compound & case & functional & ⟨d(H–C)⟩ (defect H, 2 neighbors, 96-site cell, 1 k-point) [Å] \\
\hline
diamond (C) & Ge–H complex (Ge$_{C}$–H$_{i}$), defect charge +1, C1 point symmetry & PBEsol at r2SCAN's lattice & 1.160 \\